Relaxed structures from a DFT study of P on Se's site in free-standing monolayer WSe2 (2H) under 2% biaxial compression

They can include metastable forms and reference structures, such as a clean host or a free molecule. Learned potentials proposed many of the starting structures, and made any amorphous part.

A slab (PSe71W36, charge +2, net moment 1 μB), relaxed in r2SCAN+rVV10:
108
Lattice="19.3992 0 0 -9.6996 16.8002 0 0 0 19" pbc="T T F"
Se 0.002 1.866 7.779
Se 3.25 1.857 7.816
Se 6.474 1.865 7.832
Se 9.701 1.867 7.835
Se 12.928 1.865 7.831
Se 16.152 1.857 7.815
Se -1.615 4.684 7.815
Se 1.618 4.685 7.814
Se 4.852 4.667 7.831
Se 8.085 4.667 7.836
Se 11.317 4.667 7.836
Se 14.55 4.667 7.832
Se -3.234 7.473 7.831
Se 0.001 7.478 7.828
Se 3.237 7.473 7.832
Se 6.469 7.467 7.836
Se 9.701 7.467 7.837
Se 12.934 7.467 7.836
Se -4.849 10.266 7.836
Se -1.616 10.27 7.833
Se 1.618 10.27 7.833
Se 4.851 10.267 7.835
Se 8.085 10.265 7.836
Se 11.317 10.265 7.837
Se -6.46 13.062 7.832
Se -3.229 13.064 7.833
Se 0.001 13.067 7.834
Se 3.232 13.064 7.833
Se 6.463 13.062 7.832
Se 9.701 13.066 7.831
Se -8.066 15.858 7.816
Se -4.838 15.861 7.827
Se -1.612 15.865 7.833
Se 1.614 15.865 7.833
Se 4.841 15.861 7.828
Se 8.068 15.857 7.814
W 6.471 -0.002 9.523
W 9.701 0 9.527
W 12.93 -0.001 9.523
W -1.617 2.8 9.496
W 1.62 2.802 9.496
W 4.854 2.797 9.518
W 8.085 2.799 9.527
W 11.318 2.799 9.527
W 14.547 2.795 9.518
W -3.229 5.605 9.518
W 0.002 5.608 9.513
W 3.232 5.603 9.518
W 6.467 5.6 9.526
W 9.701 5.6 9.529
W 12.935 5.599 9.526
W -4.848 8.4 9.527
W -1.617 8.403 9.523
W 1.619 8.404 9.523
W 4.851 8.401 9.527
W 8.084 8.4 9.528
W 11.318 8.399 9.529
W -6.464 11.2 9.527
W -3.232 11.2 9.527
W 0.002 11.201 9.526
W 3.234 11.2 9.526
W 6.468 11.2 9.527
W 9.701 11.202 9.526
W -8.077 13.999 9.518
W -4.846 13.998 9.523
W -1.614 13.999 9.526
W 1.617 13.999 9.526
W 4.848 13.997 9.523
W 8.08 14 9.518
W -9.7 16.798 9.496
W -6.456 16.794 9.513
W 6.461 16.796 9.513
P 0.002 1.866 10.95
Se 3.227 1.861 11.201
Se 6.466 1.865 11.216
Se 9.701 1.866 11.219
Se 12.936 1.865 11.217
Se 16.175 1.861 11.201
Se -1.606 4.662 11.201
Se 1.609 4.663 11.202
Se 4.845 4.663 11.212
Se 8.083 4.666 11.218
Se 11.319 4.666 11.219
Se 14.557 4.663 11.211
Se -3.23 7.466 11.217
Se 0.002 7.468 11.212
Se 3.233 7.466 11.215
Se 6.466 7.465 11.219
Se 9.701 7.467 11.221
Se 12.936 7.465 11.219
Se -4.848 10.267 11.219
Se -1.615 10.267 11.218
Se 1.618 10.267 11.218
Se 4.851 10.267 11.219
Se 8.085 10.268 11.219
Se 11.317 10.268 11.219
Se -6.464 13.069 11.216
Se -3.231 13.067 11.218
Se 0.001 13.067 11.218
Se 3.234 13.066 11.218
Se 6.467 13.069 11.215
Se 9.701 13.074 11.212
Se -8.08 15.876 11.201
Se -4.846 15.866 11.213
Se -1.615 15.866 11.218
Se 1.617 15.866 11.218
Se 4.85 15.866 11.212
Se 8.082 15.876 11.202

A slab (PSe71W36, charge +2, net moment 3 μB), relaxed in r2SCAN+rVV10:
108
Lattice="19.3992 0 0 -9.6996 16.8002 0 0 0 19" pbc="T T F"
Se 0 1.865 7.776
Se 3.25 1.857 7.815
Se 6.474 1.865 7.833
Se 9.7 1.867 7.839
Se 12.926 1.864 7.833
Se 16.151 1.855 7.816
Se -1.616 4.684 7.815
Se 1.617 4.684 7.816
Se 4.852 4.667 7.833
Se 8.085 4.667 7.839
Se 11.316 4.667 7.839
Se 14.549 4.666 7.833
Se -3.235 7.473 7.833
Se 0.001 7.478 7.829
Se 3.236 7.473 7.834
Se 6.468 7.467 7.839
Se 9.7 7.467 7.841
Se 12.932 7.467 7.839
Se -4.849 10.266 7.839
Se -1.616 10.27 7.836
Se 1.618 10.27 7.836
Se 4.85 10.267 7.839
Se 8.083 10.265 7.839
Se 11.316 10.265 7.839
Se -6.461 13.061 7.833
Se -3.229 13.064 7.836
Se 0 13.066 7.838
Se 3.23 13.064 7.836
Se 6.461 13.061 7.834
Se 9.7 13.064 7.833
Se -8.066 15.857 7.816
Se -4.838 15.86 7.828
Se -1.613 15.865 7.836
Se 1.613 15.865 7.836
Se 4.839 15.859 7.829
Se 8.068 15.856 7.816
W 0 -0.001 9.495
W 6.47 -0.001 9.525
W 9.7 -0.001 9.529
W -1.616 2.798 9.496
W 1.617 2.8 9.495
W 4.853 2.796 9.519
W 8.083 2.799 9.53
W 11.317 2.799 9.53
W 14.547 2.795 9.519
W -3.231 5.604 9.519
W 0 5.608 9.513
W 3.232 5.604 9.519
W 6.466 5.599 9.528
W 9.7 5.6 9.532
W 12.935 5.599 9.528
W -4.848 8.399 9.53
W -1.617 8.402 9.526
W 1.618 8.403 9.526
W 4.85 8.4 9.53
W 8.084 8.4 9.532
W 11.317 8.4 9.532
W -6.466 11.2 9.53
W -3.232 11.199 9.529
W 0.001 11.2 9.529
W 3.233 11.2 9.53
W 6.466 11.2 9.53
W 9.7 11.201 9.529
W -8.078 13.999 9.519
W -4.847 13.997 9.525
W -1.615 13.999 9.529
W 1.616 13.999 9.53
W 4.847 13.997 9.526
W 8.078 13.998 9.52
W -6.458 16.795 9.513
W 3.23 16.798 9.526
W 6.459 16.794 9.514
P 0 1.866 10.952
Se 3.226 1.861 11.201
Se 6.464 1.865 11.218
Se 9.7 1.867 11.221
Se 12.935 1.864 11.218
Se 16.174 1.859 11.201
Se -1.607 4.661 11.201
Se 1.608 4.662 11.201
Se 4.844 4.663 11.214
Se 8.082 4.666 11.222
Se 11.319 4.666 11.221
Se 14.557 4.662 11.213
Se -3.23 7.465 11.218
Se 0.001 7.467 11.214
Se 3.231 7.465 11.218
Se 6.466 7.465 11.222
Se 9.7 7.466 11.224
Se 12.935 7.465 11.221
Se -4.849 10.266 11.221
Se -1.616 10.266 11.221
Se 1.617 10.266 11.221
Se 4.85 10.267 11.222
Se 8.084 10.268 11.222
Se 11.316 10.268 11.222
Se -6.465 13.069 11.218
Se -3.232 13.066 11.22
Se 0 13.066 11.222
Se 3.233 13.067 11.222
Se 6.466 13.069 11.219
Se 9.7 13.074 11.214
Se -8.081 15.876 11.2
Se -4.848 15.866 11.214
Se -1.617 15.866 11.221
Se 1.616 15.866 11.221
Se 4.849 15.865 11.215
Se 8.084 15.876 11.201

A slab (PSe71W36, charge +1), relaxed in r2SCAN+rVV10:
108
Lattice="19.3992 0 0 -9.6996 16.8002 0 0 0 19" pbc="T T F"
Se -0.004 1.863 7.761
Se 3.241 1.863 7.828
Se 6.477 1.862 7.844
Se 16.165 1.862 7.843
Se -1.624 4.684 7.812
Se 1.619 4.674 7.827
Se 14.54 4.668 7.844
Se -3.233 7.472 7.849
Se 0 7.475 7.847
Se 3.235 7.477 7.844
Se -1.615 10.274 7.849
Se -6.461 13.062 7.85
Se -3.225 13.063 7.849
Se 9.697 13.056 7.844
Se -8.071 15.851 7.814
Se -4.842 15.861 7.847
Se 4.84 15.86 7.84
Se 8.079 15.867 7.844
Se 9.698 1.865 7.859
Se 12.93 1.866 7.851
Se 4.85 4.666 7.852
Se 8.084 4.668 7.857
Se 11.316 4.664 7.858
Se 6.468 7.466 7.857
Se 9.697 7.464 7.859
Se 12.93 7.47 7.853
Se -4.85 10.266 7.855
Se 1.62 10.27 7.854
Se 4.849 10.265 7.859
Se 8.081 10.266 7.858
Se 11.319 10.261 7.853
Se 0.001 13.066 7.858
Se 3.234 13.068 7.858
Se 6.465 13.064 7.851
Se -1.611 15.867 7.854
Se 1.619 15.865 7.858
W 0.036 0.038 9.501
W 6.468 0.002 9.539
W 12.94 0.001 9.544
W -1.565 2.811 9.5
W 1.565 2.771 9.491
W 4.856 2.786 9.53
W 8.078 2.801 9.547
W 11.316 2.796 9.547
W 14.551 2.803 9.533
W -0.011 5.586 9.516
W 3.225 5.611 9.53
W 6.463 5.597 9.544
W 9.701 5.597 9.549
W 12.934 5.605 9.543
W 16.167 5.59 9.527
W -4.849 8.397 9.543
W -1.616 8.411 9.538
W 1.62 8.4 9.539
W 4.849 8.394 9.547
W 8.082 8.402 9.549
W 11.314 8.398 9.547
W -6.467 11.201 9.543
W -3.231 11.2 9.544
W 0.002 11.197 9.546
W 3.233 11.203 9.548
W 6.463 11.201 9.547
W 9.705 11.197 9.543
W -4.84 13.994 9.538
W -1.617 14.002 9.546
W 1.615 13.998 9.548
W 4.855 14.004 9.544
W 8.088 13.998 9.533
W 11.308 14.004 9.528
W -6.482 16.796 9.516
W 0.003 16.797 9.548
W 6.449 16.789 9.528
P -0.008 1.861 11.109
Se 3.194 1.867 11.197
Se 6.459 1.863 11.235
Se 9.698 1.865 11.237
Se 12.946 1.869 11.233
Se 16.208 1.874 11.197
Se -1.607 4.644 11.216
Se 1.598 4.631 11.197
Se 4.834 4.656 11.22
Se 8.079 4.666 11.238
Se 11.322 4.664 11.236
Se 14.556 4.664 11.226
Se -3.226 7.456 11.224
Se -0.002 7.45 11.216
Se 3.227 7.461 11.235
Se 6.465 7.462 11.238
Se 9.698 7.465 11.239
Se 12.935 7.467 11.237
Se -4.85 10.266 11.233
Se -1.616 10.266 11.237
Se 1.617 10.262 11.236
Se 4.849 10.264 11.237
Se 8.085 10.271 11.236
Se 11.319 10.267 11.237
Se -6.471 13.077 11.224
Se -3.232 13.066 11.237
Se -0.002 13.065 11.237
Se 3.238 13.07 11.236
Se 6.476 13.075 11.233
Se 9.701 13.072 11.226
Se -8.096 15.884 11.216
Se -4.864 15.872 11.216
Se -1.619 15.868 11.236
Se 1.623 15.868 11.236
Se 4.856 15.869 11.238
Se 8.111 15.898 11.198

A slab (PSe71W36, charge +1, net moment 2 μB), relaxed in r2SCAN+rVV10:
108
Lattice="19.3992 0 0 -9.6996 16.8002 0 0 0 19" pbc="T T F"
Se -0.002 1.868 7.778
Se 3.252 1.858 7.814
Se 6.474 1.863 7.833
Se 9.698 1.867 7.838
Se 12.928 1.866 7.836
Se 16.151 1.856 7.816
Se -1.615 4.685 7.816
Se 1.615 4.679 7.828
Se 4.848 4.668 7.837
Se 8.084 4.668 7.84
Se 11.314 4.666 7.838
Se 14.545 4.669 7.831
Se -3.235 7.471 7.836
Se 0 7.478 7.832
Se 3.235 7.473 7.836
Se 6.466 7.466 7.842
Se 9.697 7.468 7.841
Se 12.932 7.469 7.838
Se -4.851 10.267 7.838
Se -1.615 10.27 7.837
Se 1.618 10.268 7.84
Se 4.849 10.267 7.843
Se 8.083 10.267 7.842
Se 11.315 10.265 7.84
Se -6.459 13.061 7.833
Se -3.229 13.063 7.836
Se 0 13.066 7.839
Se 3.232 13.064 7.839
Se 6.462 13.062 7.836
Se 9.698 13.067 7.836
Se -8.066 15.854 7.814
Se -4.84 15.861 7.83
Se -1.611 15.865 7.836
Se 1.614 15.863 7.837
Se 4.839 15.861 7.831
Se 8.072 15.862 7.828
W 0.017 0.012 9.499
W 9.701 0 9.528
W 12.928 -0.001 9.526
W 1.614 2.779 9.499
W 4.857 2.796 9.52
W 8.081 2.8 9.529
W 11.314 2.798 9.528
W 14.552 2.8 9.518
W 17.776 2.803 9.496
W -3.233 5.597 9.518
W -0.003 5.612 9.518
W 3.23 5.607 9.523
W 6.464 5.597 9.53
W 9.701 5.601 9.531
W 12.931 5.601 9.526
W -4.85 8.402 9.528
W -1.618 8.404 9.526
W 1.617 8.399 9.528
W 4.849 8.399 9.533
W 8.081 8.401 9.532
W 11.316 8.398 9.531
W -6.468 11.201 9.528
W -3.233 11.198 9.528
W 0.001 11.201 9.53
W 3.232 11.201 9.532
W 6.467 11.201 9.532
W 9.701 11.203 9.53
W -8.076 13.995 9.519
W -4.844 13.997 9.524
W -1.617 14 9.528
W 1.616 13.998 9.53
W 4.851 13.999 9.528
W 8.075 13.999 9.523
W -6.463 16.798 9.509
W -3.228 16.796 9.524
W 6.455 16.797 9.517
P -0.006 1.87 10.973
Se 3.229 1.86 11.202
Se 6.466 1.862 11.217
Se 9.698 1.867 11.219
Se 12.937 1.867 11.213
Se 16.175 1.864 11.203
Se -1.61 4.66 11.203
Se 1.604 4.654 11.197
Se 4.842 4.661 11.214
Se 8.082 4.666 11.219
Se 11.318 4.665 11.219
Se 14.553 4.664 11.211
Se -3.232 7.462 11.213
Se -0.003 7.469 11.216
Se 3.231 7.466 11.222
Se 6.465 7.463 11.222
Se 9.699 7.467 11.221
Se 12.935 7.466 11.219
Se -4.851 10.267 11.219
Se -1.616 10.267 11.22
Se 1.615 10.265 11.22
Se 4.849 10.267 11.222
Se 8.085 10.269 11.222
Se 11.316 10.267 11.219
Se -6.463 13.069 11.217
Se -3.232 13.065 11.219
Se -0.001 13.067 11.22
Se 3.234 13.068 11.22
Se 6.466 13.069 11.221
Se 9.701 13.076 11.214
Se -8.079 15.873 11.202
Se -4.851 15.867 11.209
Se -1.615 15.866 11.219
Se 1.616 15.866 11.22
Se 4.847 15.868 11.216
Se 8.088 15.884 11.197

A slab (PSe71W36, charge +1), relaxed in r2SCAN+rVV10:
108
Lattice="19.3992 0 0 -9.6996 16.8002 0 0 0 19" pbc="T T F"
Se 0.002 1.872 7.758
Se 3.252 1.865 7.815
Se 12.926 1.865 7.849
Se 16.147 1.866 7.81
Se -1.613 4.67 7.842
Se 1.615 4.673 7.841
Se 4.858 4.675 7.843
Se 14.544 4.675 7.846
Se 0.001 7.481 7.841
Se -6.457 13.06 7.844
Se 6.457 13.06 7.845
Se -8.077 15.863 7.828
Se -4.84 15.862 7.845
Se 4.842 15.863 7.848
Se 8.076 15.859 7.822
Se 6.472 1.865 7.851
Se 9.7 1.867 7.856
Se 8.088 4.668 7.856
Se 11.311 4.669 7.855
Se -3.234 7.472 7.852
Se 3.234 7.47 7.854
Se 6.466 7.47 7.86
Se 9.701 7.471 7.862
Se 12.934 7.469 7.86
Se -4.849 10.269 7.862
Se -1.615 10.266 7.861
Se 1.615 10.268 7.86
Se 4.85 10.269 7.861
Se 8.084 10.265 7.859
Se 11.316 10.266 7.86
Se -3.231 13.063 7.857
Se 0.001 13.067 7.86
Se 3.23 13.062 7.855
Se 9.701 13.066 7.852
Se -1.611 15.861 7.851
Se 1.61 15.862 7.851
W 3.233 0.014 9.515
W 9.699 -0.001 9.546
W 16.177 0.017 9.514
W -0.007 0.058 9.488
W 17.799 2.748 9.496
W 1.598 2.755 9.5
W 4.841 2.808 9.528
W 8.082 2.8 9.544
W 11.319 2.802 9.545
W 14.557 2.802 9.527
W -3.234 5.6 9.534
W 0.003 5.621 9.527
W 3.238 5.594 9.533
W 6.47 5.598 9.545
W 9.699 5.603 9.55
W 12.929 5.596 9.545
W -4.847 8.402 9.55
W -1.615 8.392 9.546
W 1.615 8.396 9.546
W 4.847 8.403 9.549
W -6.469 11.204 9.549
W 6.471 11.205 9.549
W 9.698 11.205 9.546
W -8.068 14.002 9.53
W -4.853 14 9.54
W -1.618 14 9.548
W 1.621 14.001 9.548
W 4.849 13.997 9.54
W 8.071 14.003 9.529
W -3.225 16.795 9.539
W 3.224 16.796 9.539
W 8.081 8.4 9.552
W 11.32 8.402 9.552
W -3.23 11.2 9.551
W 0 11.203 9.551
W 3.231 11.199 9.55
P 0.003 1.877 11.106
Se 3.21 1.87 11.213
Se 6.453 1.867 11.224
Se 9.701 1.868 11.235
Se 12.945 1.866 11.225
Se 16.191 1.87 11.214
Se -1.601 4.624 11.194
Se 1.604 4.629 11.199
Se 4.846 4.663 11.228
Se 8.083 4.664 11.238
Se 11.317 4.665 11.239
Se 14.557 4.662 11.225
Se -3.229 7.455 11.236
Se 0.001 7.459 11.239
Se 3.229 7.454 11.234
Se 6.463 7.464 11.239
Se 9.701 7.469 11.242
Se 12.937 7.463 11.239
Se -4.85 10.269 11.24
Se -1.615 10.26 11.239
Se 1.615 10.262 11.24
Se 4.852 10.269 11.24
Se 8.085 10.271 11.24
Se 11.314 10.272 11.24
Se -6.468 13.076 11.237
Se -3.238 13.07 11.237
Se 0.001 13.071 11.24
Se 3.237 13.069 11.239
Se 6.468 13.077 11.235
Se 9.701 13.087 11.22
Se -8.106 15.903 11.193
Se -4.861 15.877 11.219
Se -1.617 15.867 11.239
Se 1.617 15.868 11.239
Se 4.865 15.878 11.214
Se 8.104 15.9 11.198

A slab (PSe71W36, net moment 1 μB), relaxed in r2SCAN+rVV10:
108
Lattice="19.3992 0 0 -9.6996 16.8002 0 0 0 19" pbc="T T F"
Se 0.002 1.864 7.764
Se 3.238 1.862 7.833
Se 6.472 1.864 7.847
Se 12.927 1.864 7.846
Se 16.163 1.861 7.832
Se -1.619 4.678 7.819
Se 1.62 4.679 7.818
Se 4.854 4.667 7.847
Se 14.547 4.666 7.848
Se -3.233 7.473 7.846
Se 0 7.473 7.846
Se 3.235 7.473 7.846
Se 6.465 13.066 7.85
Se 9.701 13.06 7.843
Se -8.073 15.862 7.829
Se -4.84 15.862 7.841
Se 4.842 15.861 7.841
Se 8.075 15.861 7.828
Se 9.699 1.865 7.857
Se 8.084 4.665 7.857
Se 11.317 4.666 7.857
Se 6.469 7.468 7.855
Se 9.701 7.464 7.859
Se 12.932 7.468 7.855
Se -4.849 10.266 7.857
Se -1.617 10.271 7.852
Se 1.618 10.271 7.851
Se 4.85 10.266 7.856
Se 8.082 10.265 7.856
Se 11.318 10.266 7.856
Se -6.464 13.066 7.851
Se -3.23 13.065 7.854
Se 0 13.065 7.856
Se 3.23 13.066 7.852
Se -1.616 15.865 7.855
Se 1.615 15.865 7.855
W 0.001 0.038 9.501
W 6.463 0.001 9.539
W 12.936 0 9.539
W -1.572 2.791 9.494
W 1.572 2.793 9.495
W 4.852 2.795 9.529
W 8.082 2.797 9.544
W 11.318 2.797 9.544
W 14.549 2.793 9.529
W -3.226 5.599 9.527
W 0.001 5.587 9.515
W 3.227 5.599 9.527
W 6.464 5.601 9.541
W 9.7 5.596 9.547
W 12.936 5.601 9.542
W -4.848 8.396 9.543
W -1.617 8.403 9.537
W 1.618 8.404 9.537
W 4.849 8.397 9.543
W 8.084 8.4 9.547
W 11.317 8.4 9.547
W -6.465 11.202 9.544
W -3.232 11.201 9.545
W 0.001 11.197 9.544
W 3.234 11.202 9.544
W 6.465 11.203 9.543
W 9.699 11.201 9.542
W -4.846 14.002 9.539
W -1.615 13.999 9.545
W 1.616 13.999 9.545
W 4.848 14.001 9.538
W 8.091 14.003 9.529
W 11.31 14.003 9.529
W -6.462 16.792 9.52
W 0 16.798 9.545
W 6.465 16.792 9.519
P 0.001 1.86 11.104
Se 3.193 1.872 11.195
Se 6.456 1.866 11.231
Se 9.7 1.865 11.234
Se 12.944 1.865 11.23
Se 16.208 1.87 11.195
Se -1.601 4.635 11.205
Se 1.602 4.637 11.206
Se 4.839 4.66 11.22
Se 8.079 4.665 11.233
Se 11.322 4.664 11.233
Se 14.562 4.659 11.219
Se 0.001 7.45 11.214
Se -3.225 7.457 11.227
Se 3.227 7.457 11.226
Se 6.465 7.465 11.234
Se 9.7 7.465 11.236
Se 12.936 7.464 11.234
Se -4.849 10.265 11.233
Se -1.616 10.263 11.233
Se 1.618 10.264 11.233
Se 4.85 10.266 11.232
Se 8.082 10.27 11.233
Se 11.317 10.27 11.233
Se -6.473 13.078 11.226
Se -3.235 13.068 11.234
Se 0.001 13.064 11.234
Se 3.236 13.069 11.233
Se 6.474 13.079 11.225
Se 9.7 13.076 11.225
Se -8.102 15.895 11.204
Se -4.859 15.872 11.225
Se -1.621 15.868 11.233
Se 1.621 15.867 11.232
Se 4.86 15.871 11.224
Se 8.104 15.893 11.204

A slab (PSe71W36, charge +1), relaxed in HSE06:
108
Lattice="19.3288 0 0 -9.6644 16.7392 0 0 0 19" pbc="T T F"
Se -0.005 1.857 7.763
Se 3.231 1.856 7.829
Se 6.455 1.856 7.846
Se 16.104 1.856 7.849
Se -1.622 4.669 7.809
Se 1.613 4.661 7.828
Se 14.485 4.653 7.848
Se 3.224 7.452 7.846
Se 9.662 13.007 7.847
Se -8.042 15.79 7.81
Se 4.82 15.802 7.843
Se 8.049 15.808 7.848
Se 9.663 1.859 7.864
Se 12.882 1.859 7.856
Se 11.273 4.648 7.863
Se 4.834 4.65 7.857
Se 8.055 4.651 7.862
Se -3.224 7.447 7.854
Se 6.445 7.44 7.862
Se 9.661 7.437 7.865
Se 12.881 7.443 7.858
Se 0 7.45 7.851
Se -4.832 10.229 7.859
Se -1.609 10.238 7.852
Se 1.613 10.235 7.858
Se 4.831 10.229 7.864
Se 8.051 10.228 7.863
Se 11.276 10.224 7.858
Se -6.438 13.013 7.854
Se -3.213 13.016 7.853
Se 0.001 13.02 7.863
Se 3.221 13.021 7.863
Se 6.44 13.016 7.857
Se -4.822 15.803 7.85
Se -1.605 15.809 7.859
Se 1.613 15.808 7.864
W 0.043 0.036 9.497
W 6.446 0.004 9.539
W 12.894 0.001 9.545
W -1.557 2.81 9.496
W 1.56 2.762 9.483
W 4.839 2.773 9.529
W 8.048 2.791 9.548
W 11.275 2.786 9.549
W 14.496 2.796 9.534
W -0.016 5.562 9.512
W 3.211 5.593 9.529
W 6.44 5.578 9.545
W 12.886 5.585 9.544
W 16.108 5.569 9.526
W -1.612 8.382 9.538
W 1.616 8.371 9.539
W 4.83 8.363 9.548
W 11.273 8.368 9.549
W 14.495 8.368 9.544
W -3.219 11.161 9.545
W 0.001 11.157 9.547
W 3.221 11.162 9.549
W 6.44 11.161 9.549
W 9.67 11.157 9.544
W 12.884 11.159 9.544
W -4.822 13.942 9.538
W 1.609 13.948 9.55
W 8.06 13.945 9.534
W -1.612 13.951 9.547
W 4.837 13.956 9.545
W 11.265 13.955 9.527
W -6.464 16.732 9.513
W 0.003 16.737 9.549
W 6.422 16.727 9.528
W 9.665 5.577 9.551
W 8.052 8.371 9.551
P -0.009 1.854 11.106
Se 3.18 1.859 11.188
Se 6.435 1.856 11.233
Se 9.662 1.859 11.235
Se 12.898 1.863 11.231
Se 16.151 1.87 11.189
Se -1.603 4.628 11.214
Se 1.59 4.614 11.189
Se 4.816 4.64 11.215
Se 8.049 4.649 11.236
Se 11.28 4.648 11.234
Se 14.502 4.648 11.223
Se -3.215 7.43 11.219
Se -0.003 7.422 11.209
Se 3.214 7.434 11.233
Se 6.44 7.435 11.236
Se 9.663 7.438 11.237
Se 12.888 7.441 11.235
Se -4.832 10.229 11.23
Se -1.611 10.23 11.234
Se 1.61 10.226 11.233
Se 4.831 10.227 11.235
Se 8.055 10.234 11.234
Se 11.277 10.23 11.235
Se -6.448 13.029 11.219
Se -3.221 13.019 11.234
Se -0.003 13.018 11.234
Se 3.226 13.023 11.234
Se 6.452 13.029 11.23
Se 9.666 13.024 11.223
Se -8.068 15.826 11.213
Se -4.848 15.815 11.21
Se -1.614 15.811 11.233
Se 1.617 15.811 11.234
Se 4.838 15.812 11.237
Se 8.084 15.841 11.19

A slab (PSe71W36, net moment 1 μB), relaxed in HSE06:
108
Lattice="19.3288 0 0 -9.6644 16.7392 0 0 0 19" pbc="T T F"
Se 0.001 1.857 7.766
Se 3.226 1.855 7.837
Se 12.88 1.857 7.849
Se 16.103 1.854 7.835
Se -1.615 4.664 7.816
Se 1.616 4.665 7.816
Se -3.224 7.448 7.85
Se 9.665 13.01 7.846
Se -8.044 15.801 7.831
Se -4.822 15.803 7.844
Se 4.822 15.803 7.844
Se 8.045 15.8 7.828
Se 6.449 1.857 7.85
Se 9.664 1.859 7.862
Se 8.055 4.649 7.862
Se 11.274 4.649 7.862
Se 4.838 4.651 7.85
Se 14.492 4.65 7.851
Se 0 7.449 7.85
Se 3.224 7.447 7.85
Se 6.446 7.442 7.859
Se 9.665 7.438 7.864
Se 12.884 7.442 7.859
Se -4.832 10.23 7.861
Se -1.611 10.236 7.855
Se 1.612 10.236 7.855
Se 4.832 10.229 7.861
Se 8.052 10.228 7.861
Se 11.277 10.228 7.861
Se -6.44 13.017 7.856
Se -3.218 13.019 7.858
Se 0 13.019 7.861
Se 3.218 13.018 7.857
Se 6.441 13.017 7.855
Se -1.609 15.808 7.861
Se 1.609 15.808 7.86
W -0.002 0.037 9.499
W 6.439 0.002 9.54
W 9.665 -0.001 9.547
W 12.89 0.002 9.539
W -1.565 2.788 9.488
W 1.565 2.791 9.489
W 4.835 2.786 9.529
W 8.051 2.787 9.546
W 11.278 2.787 9.545
W 14.495 2.784 9.528
W -3.212 5.579 9.525
W 0.001 5.562 9.512
W 3.214 5.578 9.526
W 6.441 5.582 9.542
W 9.665 5.577 9.549
W 12.889 5.582 9.542
W -4.832 8.366 9.544
W -1.614 8.375 9.536
W 1.614 8.375 9.536
W 4.832 8.367 9.544
W 8.054 8.37 9.548
W 11.276 8.37 9.548
W -6.441 11.161 9.545
W -3.221 11.161 9.545
W 0 11.158 9.545
W 3.221 11.161 9.545
W 6.442 11.161 9.544
W 9.664 11.16 9.543
W -1.61 13.949 9.546
W 1.611 13.949 9.546
W -4.829 13.952 9.54
W 4.829 13.951 9.539
W 8.063 13.951 9.529
W 11.266 13.951 9.529
W -6.44 16.728 9.519
W 6.443 16.727 9.517
P 0.001 1.853 11.102
Se 3.178 1.865 11.186
Se 6.431 1.86 11.228
Se 9.665 1.86 11.231
Se 12.898 1.859 11.227
Se 16.152 1.864 11.186
Se -1.594 4.619 11.2
Se 1.596 4.62 11.201
Se 4.82 4.643 11.215
Se 8.049 4.648 11.231
Se 11.281 4.648 11.23
Se 14.51 4.642 11.214
Se -3.215 7.43 11.223
Se 0 7.422 11.207
Se 3.215 7.43 11.222
Se 6.441 7.438 11.232
Se 9.665 7.438 11.234
Se 12.889 7.438 11.232
Se -4.832 10.228 11.23
Se -1.61 10.227 11.23
Se 1.611 10.227 11.23
Se 4.832 10.229 11.23
Se 8.053 10.233 11.231
Se 11.276 10.233 11.231
Se -6.45 13.031 11.222
Se -3.224 13.022 11.231
Se 0 13.018 11.232
Se 3.224 13.021 11.231
Se 6.451 13.031 11.221
Se 9.664 13.027 11.222
Se -8.075 15.836 11.199
Se -4.842 15.815 11.223
Se -1.615 15.811 11.229
Se 1.616 15.811 11.229
Se 4.843 15.815 11.221
Se 8.074 15.835 11.2
